Calculated properties

* acid dissociation [Fe(C3H3O4)(H2O)5]²⁺ ⇌ [Fe(C3H2O4)(H2O)4]⁺ + H2O + H⁺ in water, ligand, in any protonation state: malonate: ωB97M-V/C-PCM//B3LYP-D4 with no outer waters and a literature proton hydration energy (remark: the same calculation in ωB97M-V/SMD missed its lab check) −log Ka at 25 °C -9.1
* reaction [TaF4(OH)2]⁻(aq) ⇌ [TaOF4(OH)]²⁻(aq) + H⁺(aq): r2SCAN-D4/SMD//B3LYP-D4 with no outer waters and a literature proton hydration energy (remark: the same calculation in ωB97M-V/SMD missed its lab check; the method's mean absolute error on like measurements is 4.0 log units) −log Ka at 25 °C 10.7
* dissociation of C4H6O5 into H⁺ and C4H5O5⁻ in aqueous solution, ligand, in any protonation state: L-malate: ωB97M-V/SMD//B3LYP-D4 with no outer waters and a literature proton hydration energy (remark: this method missed its lab check; the method's mean absolute error on like measurements is 3.0 log units) −log Ka at 25 °C 0.9, ΔG° of reaction at 25 °C 5.2 kJ/mol
* the aqueous equilibrium [Cu(H2O)6]²⁺ ⇌ [Cu(OH)(H2O)5]⁺ + H⁺: ωB97M-V/SMD//B3LYP-D4 with 12 explicit outer waters (remark: this method missed its lab check; the method's mean absolute error on like measurements is 1.6 log units) −log Ka at 25 °C 5.0, ΔG° of reaction at 25 °C 28.6 kJ/mol
* aqueous equilibrium C6H20N4²⁺ ⇌ C6H19N4⁺ + H⁺, ligand, in any protonation state: triethylenetetramine: DLPNO-CCSD(T)/CBS//B3LYP-D4 plus ωB97M-V/SMD solvation with no outer waters and a literature proton hydration energy (remark: the same calculation in ωB97M-V/SMD missed its lab check; the method's mean absolute error on like measurements is 3.2 log units) −log Ka at 25 °C 8.5
* acid ionization [MoOF3(OH)(H2O)](aq) ⇌ H⁺(aq) + [MoO2F3(H2O)]⁻(aq): PBE0-D3(BJ)/SMD//B3LYP-D4 with no outer waters and a literature proton hydration energy (remark: the same calculation in ωB97M-V/SMD missed its lab check; the method's mean absolute error on like measurements is 4.1 log units) −log Ka at 25 °C -6.2
* ionization equilibrium [Fe(C2O4)(H2O)4]⁺ ⇌ H⁺ + [Fe(C2O4)(OH)(H2O)3] in aqueous media, ligand, in any protonation state: oxalate: ωB97M-V/SMD//B3LYP-D4 with no outer waters and a literature proton hydration energy (remark: this method missed its lab check; the method's mean absolute error on like measurements is 4.1 log units) −log Ka at 25 °C -2.1, ΔG° of reaction at 25 °C -12.2 kJ/mol
* aqueous-phase deprotonation step [Si(C3H2O4)(C3H3O4)(OH)(H2O)2] → [Si(C3H2O4)2(OH)(H2O)]⁻ + H2O + H⁺, ligand, in any protonation state: malonate: LC-ωPBE-D3(BJ)/SMD//B3LYP-D4 with no outer waters and a literature proton hydration energy (remark: the same calculation in ωB97M-V/SMD missed its lab check; the method's mean absolute error on like measurements is 4.1 log units) −log Ka at 25 °C -6.3